Computed values

SbAs5S3Se6 (space group Cm, monoclinic); r2SCAN+D3(BJ); hole mass (harmonic mean over directions): 0.696 m_e; median energy of the optical transitions: 2.565 eV; energy of mixing from Sb2SSe2 and As2SSe2 in the R-3m structure: 3.717 meV/atom
Y2Ga3ScN6 (space group C2, monoclinic); DFT-r2SCAN; hole mass (harmonic mean over directions): 0.463 m_e
Mg2GaAl2InO8 (space group Cm, monoclinic); DFT-r2SCAN (remark: doubtful); hole mass (harmonic mean over directions): 1.945 m_e
MgHgTe2 (space group P3m1, trigonal); SCAN (remark: doubtful: the gap is so narrow that the bands may be inverted); hole mass (harmonic mean over directions): 0.092 m_e
ZrTiNi2InSb (space group Fdd2, orthorhombic); DFT-HSE06; hole mass (harmonic mean over directions): 0.714 m_e; energy of mixing from Ti2Ni2InSb and Zr2Ni2InSb in the I-42d structure: 16.48 meV/atom
BaMgLaBiO5 (space group Imm2, orthorhombic); DFT-PBEsol; hole mass (harmonic mean over directions): 1.655 m_e; highest zone-centre vibration of the computed cell: 739.8 cm⁻¹
Na5HF4 (space group C2/m); DFT-r2SCAN (remark: doubtful); hole mass (harmonic mean over directions): 3.243 m_e
Ba2H2Br3Cl (space group Pm, monoclinic); DFT-r2SCAN (remark: doubtful); hole mass (harmonic mean over directions): 1.145 m_e
W2Se3Te (space group P2/m), sheet, 1 layer; rVV10; hole mass (harmonic mean over directions): 0.476 m_e
Bi3Sb5O4S8 (space group Imm2); r2SCAN+D4 (remark: doubtful: the gap is so narrow that the bands may be inverted); hole mass (harmonic mean over directions): 0.089 m_e
CsAgS3 (space group C2/c, monoclinic); PBEsol+D3; hole mass (harmonic mean over directions): 1.651 m_e
WMo2S5Te (space group Cm, monoclinic), two-dimensional structure, 1-layer; HSE12s (remark: doubtful); hole mass (harmonic mean over directions): 0.487 m_e
CaCu3SiGe3O12 (space group R-3); GAM (remark: doubtful); hole mass (harmonic mean over directions): 4.950 m_e
Hg2Zn3Se5 (space group Imm2); DFT-r2SCAN; hole mass (harmonic mean over directions): 0.166 m_e
KScSeTe (space group R3m); DFT-PBEsol; hole mass (harmonic mean over directions): 0.299 m_e; shear modulus (Hill average): 23.42 GPa; Young's modulus (Hill average): 58.30 GPa; elastic constant C11: 73.05 GPa; elastic constant C12: 20.49 GPa
Ba3PbO4 (space group Amm2, orthorhombic); rev-vdW-DF2; hole mass (harmonic mean over directions): 0.378 m_e